Simulation summary

[r²SCAN] Bi4Al7CrO18 in P2: shear modulus = 75 GPa, E-modulus = 187 GPa
[r²SCAN] SrIr2P2 in P3221: shear modulus = 59 GPa, E-modulus = 155 GPa
[r2SCAN+rVV10] Sr10Sb4O3 in I4/mmm: shear modulus = 27 GPa, E-modulus = 68 GPa
[r²SCAN] Bi6MgO12 in R-3: shear modulus = 37 GPa, E-modulus = 100 GPa
[r²SCAN] M-terbium tantalate: shear modulus = 78 GPa, E-modulus = 202 GPa
[r²SCAN] LaAgOS in P4/nmm: shear modulus = 38 GPa, E-modulus = 98 GPa
[r2SCAN+rVV10] SrIrIn2 in Cmcm: shear modulus = 29 GPa, E-modulus = 75 GPa
[r2SCAN+U] Mg2W3O8 in P63mc: shear modulus = 86 GPa, E-modulus = 224 GPa
[r²SCAN] W2MoMn3B4 in Amm2: shear modulus = 191 GPa, E-modulus = 463 GPa
[r2SCAN+rVV10] CaIn2Sb2 in P63/mmc: shear modulus = 25 GPa, E-modulus = 63 GPa
[GGA-PBEsol] Ho3SnN in Pm-3m: shear modulus = 66 GPa, E-modulus = 164 GPa
[r²SCAN] Zr4CN in C2/m: shear modulus = 42 GPa, E-modulus = 114 GPa
[r²SCAN] Ra3Cr2S6 in R-3c: shear modulus = 31 GPa, E-modulus = 78 GPa
[r2SCAN+rVV10] BaMg5Bi4 in P-3m1: shear modulus = 18 GPa, E-modulus = 48 GPa
[r²SCAN] Ni6GaAs in P4/mmm: shear modulus = 89 GPa, E-modulus = 233 GPa
[r²SCAN] (CH8N5)(C4N5) in P21: shear modulus = 4 GPa, E-modulus = 11 GPa
[r²SCAN] Mn7Ni9 in I4/mmm: shear modulus = 91 GPa, E-modulus = 229 GPa
[r²SCAN] Fe3Co2 in I4/mmm: shear modulus = 107 GPa, E-modulus = 272 GPa
[r²SCAN] Co2RuGa in Fm-3m: shear modulus = 86 GPa, E-modulus = 226 GPa
[r²SCAN] SrZrTeO6 in P312: shear modulus = 44 GPa, E-modulus = 114 GPa
[r²SCAN] Ba3B2N4 in P212121: shear modulus = 23 GPa, E-modulus = 61 GPa
[r²SCAN] YTiB4 in P6/mmm: shear modulus = 213 GPa, E-modulus = 475 GPa
[r2SCAN+rVV10] Hg3WO6 in P-1: shear modulus = 21 GPa, E-modulus = 56 GPa
[GGA-PBEsol] BaAgIn4 in Cmcm: shear modulus = 23 GPa, E-modulus = 59 GPa
[r²SCAN] BaCu2As2 in I4/mmm: shear modulus = 29 GPa, E-modulus = 76 GPa
[r²SCAN] Fe8Al2Si in C2/m: shear modulus = 55 GPa, E-modulus = 147 GPa
[r²SCAN] Pr3TbO6 in R-3: shear modulus = 51 GPa, E-modulus = 136 GPa
[r²SCAN] Li2US3 in C2/m: shear modulus = 24 GPa, E-modulus = 60 GPa
[r2SCAN+rVV10] VSbO4 in Pnna: shear modulus = 23 GPa, E-modulus = 64 GPa
[r2SCAN+rVV10] TiVSnC in P-3m1: shear modulus = 96 GPa, E-modulus = 237 GPa
[r²SCAN] PdGa in P213: shear modulus = 56 GPa, E-modulus = 150 GPa
[r²SCAN] AgZn2AlTe4 in I-42m: shear modulus = 21 GPa, E-modulus = 56 GPa